First-principles data

Crystal	Space group	System	Functional	Remark	Mean electron mass [m_e]
SrPbH$_{2}$O$_{2}$ClBr	P3m1	-	r2SCAN	-	0.51
FeGa3	P42/mnm	+0.75% uniaxial strain along [100]	r2SCAN	-	0.96
ordered Zr$_{0.5}$Ti$_{0.5}$O$_{2}$	Pmmm	-1.2% uniaxial strain along [010]	r2SCAN	doubtful	0.96
C6H8O4	P1	+1.2% biaxial strain in the (010) plane	HSE06+D3	doubtful	2.61
Ruddlesden-Popper Ba2ZrO4	I4/mmm	+3% shear strain between [001] and [100]	vdW-DF2	doubtful	0.61
Ge3Si3N8	P-6	-	PBEsol	-	0.36
Al$_{2}$SnTe	I$\bar{4}$2d	on the lattice of Al2SnSe	WC	-	0.33
ordered YAgSe$_{0.75}$S$_{0.25}$Te	Pm	+3.6% shear strain between [001] and [010]	PBEsol	doubtful	0.59